Computed values

- strontium nickel germanide (SrNi2Ge) in P6_3/mmc, hexagonal: r²SCAN shear modulus G 36 GPa, Young's modulus (Y) 94 GPa
- YGe2 in I41/amd: GGA-PBEsol shear modulus G 23 GPa, Young's modulus (Y) 63 GPa